Within r2SCAN+rVV10, SrCu2Sb2O4Se2 in I4/mmm is found to have a 3d-projected electron count per Cu site in the occupied bands of 9.6, a normalized first moment of the occupied Cu 3d projected density of states about E_F of -2.73 eV, a 5s-projected electron count per Sb site in the occupied bands of 1.5, a normalized first moment of the occupied Sb 5s projected density of states about E_F of -6.70 eV, a 5p-projected electron count per Sb site in the occupied bands of 1.6 and a normalized first moment of the occupied Sb 5p projected density of states about E_F of -3.84 eV.

Within DFT (r2SCAN), VRhPtZn in P4mm is found to have a 3d-projected electron count per Zn site in the occupied bands of 10 and a normalized first moment of the occupied Zn 3d projected density of states about E_F of -7.38 eV.

Within DFT (r2SCAN), gold gallium tin antimonide (Au4GaSn2Sb) in P2/m is found to have a 5s-projected electron count per Sn site in the occupied bands of 1.7, a normalized first moment of the occupied Sn 5s projected density of states about E_F of -7.01 eV, a 5p-projected electron count per Sn site in the occupied bands of 2.5, a normalized first moment of the occupied Sn 5p projected density of states about E_F of -3.52 eV, a 5s-projected electron count per Sb site in the occupied bands of 1.8 and a normalized first moment of the occupied Sb 5s projected density of states about E_F of -9.33 eV.

Within r2SCAN+rVV10, MoNCl3 (molybdenum(VI) nitride trichloride) in P-1 is found to have a 4d-projected electron count per Mo site in the occupied bands of 3.9, a barycentre of the filled part of the Mo 4d band referenced to the valence band edge E_v of -3.31 eV, a 2p-projected electron count per N site in the occupied bands of 3.6, a barycentre of the filled part of the N 2p band referenced to the valence band edge E_v of -2.75 eV, a 3p-projected electron count per Cl site in the occupied bands of 5.3 and a barycentre of the filled part of the Cl 3p band referenced to the valence band edge E_v of -1.64 eV.

Ca3Ga2Si3O12 in Ia-3d was studied in DFT (r2SCAN), where its 4s-projected electron count per Ga site in the occupied bands equals 0.5, its barycentre of the filled part of the Ga 4s band referenced to the valence band edge E_v equals -6.27 eV, its 4p-projected electron count per Ga site in the occupied bands equals 0.8, its barycentre of the filled part of the Ga 4p band referenced to the valence band edge E_v equals -4.10 eV, its 3p-projected electron count per Si site in the occupied bands equals 0.9 and its barycentre of the filled part of the Si 3p band referenced to the valence band edge E_v equals -3.77 eV.

Within DFT (r2SCAN), K2NiIO6 in C2/m is found to have a 2p-projected electron count per O site in the occupied bands of 4.9 and a barycentre of the filled part of the O 2p band referenced to the valence band edge E_v of -2.83 eV.

beta-As2Te3 in R-3m was studied in r2SCAN+rVV10, where its 5p-projected electron count per Te site in the occupied bands equals 4.1 and its barycentre of the filled part of the Te 5p band referenced to the valence band edge E_v equals -2.79 eV.

Within DFT (r2SCAN), the Ca-Co-Sn compound Ca3Co4Sn4 in I-43m is found to have a 3d-projected electron count per Co site in the occupied bands of 8.0, a normalized first moment of the occupied Co 3d projected density of states about E_F of -1.71 eV, a 5s-projected electron count per Sn site in the occupied bands of 1.6, a normalized first moment of the occupied Sn 5s projected density of states about E_F of -7.71 eV, a 5p-projected electron count per Sn site in the occupied bands of 3.4 and a normalized first moment of the occupied Sn 5p projected density of states about E_F of -2.64 eV.